DFT results

crystal	symmetry	system	method	remark	result
FeIn7Se8	Pm	middle pair	HISS	-	calculated largest eigenvalue gap in the neighborhood of the Fermi level 0.591 eV; calculated HOMO-LUMO gap 0.104 eV; total magnetic moment per cell 6 μB; largest single-site spin moment (m_max) 3.456 μB
Cd2MgSe5Sn2(11-20)	R3m	d_slab = 8.1 Å	r2SCAN	-	valence band maximum below the vacuum level 5.05 eV
La4In2O	I4/mmm	(100) surface, 12.2 Å film	HSE06	doubtful: it includes the strain energy of another functional's geometry	E_surf 0.89 J/m²
Al3InIr4Rh4Zn4	P-42m	-	PBEsol	-	calculated energy gap 0.00 eV
Ir3Si5Y2	C2/c	aluminum replacing silicon (site 1 of 3), site fraction 1/20	r2SCAN	-	density of states N(E) averaged over approximately EF ± 0.4 eV 0.346 states/eV per atom
Ni2Te3Ti	P2_1/m	neutral vacant tellurium site (next to 3 Ni and 1 Ti), cell size N_atoms = 24	r²SCAN+rVV10	-	density of states N(E) averaged over approximately EF ± 0.4 eV 0.745 states/eV per atom
Cr2ScTe4(0 0 1)	C2/m	d_slab = 6.1 Å	SevenNet-0 (machine-learned potential)	-	E_surf 0.46 J/m²
BiInSn	P3m1	-	HSE12s	-	density of states N(E) averaged over approximately EF ± 0.2 eV 0.471 states/eV per atom; Fermi velocity averaged over the Fermi surface 12.18 10⁵ m/s